Within DFT-r2SCAN, MgPd₁₄Ag (space group Amm2) is found to have a minimum Pd–Pd interatomic distance of 2.75 Å, a first-neighbor distance r(Mg–Pd) of 2.76 Å and a first-neighbor distance r(Pd–Ag) of 2.77 Å.
Pr2Cu2O5 (space group Pbam) was studied in r2SCAN+U, where its first-neighbor distance r(Cu–O) equals 1.91 Å and its first-neighbor distance r(Pr–O) equals 2.49 Å.
Ba₄Pt (space group Pm3̄m) was studied in DFT-r2SCAN, where its first-neighbor distance r(Ba–Pt) equals 3.19 Å and its minimum Ba–Ba interatomic distance equals 4.51 Å.
Within DFT-r2SCAN, Zr₂Fe₂Ni₅ (space group C2/m) is found to have a minimum Fe–Fe interatomic distance of 2.32 Å, a first-neighbor distance r(Fe–Ni) of 2.40 Å, a minimum Ni–Ni interatomic distance of 2.40 Å and a first-neighbor distance r(Zr–Ni) of 2.71 Å.